| Crystal | Space group | System | experiment | Functional | Remark | CBM depth below vacuum [eV] |
|---|---|---|---|---|---|---|
| CrPO5 | - | Si-on-P substitution (Si_P) in a sheet, 1 in 4 | - | DFT-HSE06 | doubtful | 7.6 |
| Ba2SnTe3 | C2/c | (001) slab, 18.1 Å film | - | HISS | - | 2.1 |
| CuAl2Se3I | Cm | (010) slab, 5.8 Å film | - | rev-vdW-DF2 | - | 4.7 |
| lead sulfide | P63/mmc | (11-20) slab, 4.1 Å film | PbS (Fm-3m): electron affinity 4.6 eV (300 K) | HSEsol | - | 3.2 |
| InAl4PSb4 | I-4 | (100) slab, 19.2 Å film | - | DFT-r2SCAN | - | 4.4 |
| palladium selenite | - | neutral Se vacancy (V_Se) in a sheet, 40-atom cell | - | DFT-HSE06 | doubtful | 4.6 |
| GeSiO4 | Cmmm | (010) slab, 12.3 Å film | - | DFT-PBEsol | - | 5.5 |
| RbLiSe | P4/nmm | (100) slab, 6.8 Å film | - | DFT-HSE06 | - | 1.9 |
| CuCdGaS3 | Cm | (010) slab, 3.8 Å film | - | DFT-r2SCAN | - | 3.5 |
| InAl4PAs4 | Cm | (010) slab, 8.1 Å film | - | LAK | - | 3.9 |
| La3AgO6 | P2/m | (110) slab, 9.5 Å film | - | DFT-HSE06 | - | 3.8 |
| GaAlSe3 | Cmc21 | freestanding sheet, 3 layers | - | HISS+SOC | - | 3.8 |
| Tl2ZnSnSe4 | I-42m | (100) slab, 12.0 Å film | - | DFT-r2SCAN | - | 4.9 |
| AgGaS2 | Pna21 | (010) surface, 7.9 Å film | - | DFT (LDA) | - | 4.5 |
| SrSbAsO6 | P312 | (11-20) slab, 5.1 Å film | - | DFT-r2SCAN | - | 3.3 |
| Ti2Pt3Se10 | C2/m | freestanding sheet, 1 layer | - | EV93 | - | 4.5 |
| ferric oxide | - | (100)-oriented film, about 10 Å thick, with Al for the outermost Fe | - | DFT-r2SCAN | doubtful | 5.1 |
| GaAl4AsSb4 | R3m | (11-20) slab, 8.6 Å film | - | DFT-r2SCAN | - | 4.1 |
| K2NaScF6 | I4/m | (100) slab, 11.9 Å film | - | DFT-PBEsol | - | 1.7 |
| ReSeTe | P-1 | sheet, 1 layer | - | r2SCAN+D3(BJ) | - | 3.8 |
| CaInBr3 | - | (010)-oriented film, about 14 Å thick, with Li for the outermost In | - | DFT (LDA) | - | 3.1 |
| BaCdBiF | - | (100) film, about 9 Å thick (on the ordered crystal's own axes), with As for the outermost Bi | - | DFT-r2SCAN | - | 1.9 |
| Pb4CdTe5 | C2/m | (100) slab, 11.6 Å film | - | vdW-DF | - | 3.9 |
| KLuO2 | P63/mmc | (11-20) slab, 6.7 Å film | - | DFT-HSE06 | - | 0.9 |
| TlHgCl3 | Pnma | (010) slab, 8.6 Å film | - | DFT-HSE06 | - | 3.3 |
| Sr2HfTe4 | Pbam | (010) slab, 13.1 Å film | - | DFT-r2SCAN | - | 3.6 |
| BSe | - | sheet | - | TM | - | 2.8 |
| FrLuSe2 | - | (11-20) film, about 8 Å thick (on the ordered crystal's own axes), with Tl for the outermost Fr | - | DFT-r2SCAN | - | 3.3 |
| LiGdO2 | Pnma | (001) slab, 7.9 Å film | - | DFT-PBEsol | - | 2.4 |
| MgTaN2 | I41/amd | (101) slab, 3.8 Å film | - | DFT-r2SCAN | - | 3.0 |
| GeSSe | P21/c | freestanding sheet, 2 layers | - | r2SCAN+D3(BJ) | - | 4.0 |
| ZrBrCl | - | neutral Cl-on-Br antisite in a sheet, 36-atom cell | - | DFT-PBEsol | doubtful | 3.0 |